Computed values

- YMgAsO in P4/nmm: HSE06 calculated bandgap 1.74 eV
- Sr2Ni2SnSi3 in Cm, -1.5% strain applied along the [100] axis: HSE06 calculated bandgap 0.00 eV
- Cs4CdZnSn2 in C2/m: HSE06 calculated bandgap 0.81 eV
- Pb2MgZnS4 in Pm: HSE06 calculated bandgap 2.48 eV
- Cu2Co2TeO6 in C2/m: HSE06 calculated bandgap 1.88 eV
- TaNbIr10 in C2/m: HISS calculated bandgap 0.00 eV
- WSn2PtS8 in P2/m: LDA (VWN) calculated bandgap 0.00 eV
- CdBe4SSe4 in R3m: HSE06 calculated bandgap 2.16 eV
- BaZrSe3 in I4/mcm: RS-DDH calculated bandgap 1.10 eV
- Pb3GeS2Se2 in Cmmm: HSE12 calculated bandgap 0.65 eV
- Sb4N6S in Pnnm: PBEsol calculated bandgap 0.61 eV
- La8AsP3Sb4 in I4/mmm, lattice fixed to that of Y8AsP3Sb4: HSE06 calculated bandgap 0.00 eV
- NaCd2InS4 in Cm, on the lattice of AgCd2InS4: HSE12 calculated bandgap 2.71 eV
- HfSn4Se10 in P-3m1, -1.5% strain applied along the [1-100] axis: rev-vdW-DF2 calculated bandgap 0.30 eV
- GeN in Pnnm: HSE06 (remark: doubtful: the cell may not be fully relaxed) calculated bandgap 2.00 eV
- ZrS in F-43m: HSE06 calculated bandgap 0.00 eV [observed: ZrS (NaCl type, Fm-3m): band gap = 0 eV (a metal, no gap)]
- Mg4Pt2Ag in R-3m, biaxial ε_∥ = -2.4%, (0001) plane: SCAN calculated bandgap 0.00 eV
- TiZrCoSi2 in C2/m: r²SCAN calculated bandgap 0.00 eV
- C24H15F6O8PS8 in P-1: revM06 (remark: doubtful) calculated bandgap 1.21 eV
- SrSc2HfO6 in P4/mmm: HSE06 calculated bandgap 2.97 eV
- Ba3FeTa2O9 in P-3m1, biaxial ε_∥ = -3%, (0001) plane: r²SCAN+rVV10 (remark: doubtful: the run may have ended in a false, metastable or unconverged electronic or spin state) calculated bandgap 0.00 eV
- LaYGeN2O2 in P3m1: r²SCAN calculated bandgap 1.95 eV
- YScNb3C4 in Cm: HISS calculated bandgap 0.00 eV
- GeSi5 in C222, (001) biaxial strain, ε_∥ = +3%, ε_⊥ = 0: evGW0@r²SCAN calculated bandgap 0.89 eV
- Ga2IBr in C2/m: rev-vdW-DF2 calculated bandgap 0.31 eV
- Pb2STe in C2/m: HSE06 calculated bandgap 1.00 eV
- SrRuTeO6 in P312, -2.25% biaxial strain in the (0001) plane: HSE06 calculated bandgap 1.85 eV
- In3BP4 in R3m: mTASK calculated bandgap 0.34 eV
- Lu2Pb2O7 in Fd-3m: r²SCAN (remark: doubtful: two programs disagree under PBEsol) calculated bandgap 1.35 eV
- Ga7AlAs2Sb6 in Pm, biaxial ε_∥ = +1.6%, (001) plane: HSE06 calculated bandgap 0.29 eV
- Ag3Au3In2 in C2: SOGGA calculated bandgap 0.00 eV
- Sc2MnNi3 in Cmmm, uniaxially strained by +1.6% along [001], zero transverse strain: r²SCAN calculated bandgap 0.00 eV